At the r²SCAN level, La2 Ru5 Si4 (Fmmm, no. 69) shows an elastic stiffness C11 of 309 GPa, an elastic stiffness C12 of 73.6 GPa, an elastic stiffness C13 of 108 GPa, an elastic stiffness C22 of 223 GPa, an elastic stiffness C23 of 122 GPa and an elastic stiffness C33 of 299 GPa. At the r2SCAN+rVV10 level, C4H10Hg2O6P2 (P21/c, no. 14) shows an elastic stiffness C46 of 6.1 GPa.